LDA predicts that monoclinic zirconium tin oxide ZrSnO4 in C2, monoclinic (+0.5% biaxial strain in the (001) plane) (remark: doubtful) has a directionally averaged hole effective mass (harmonic mean) of 4.241 m₀.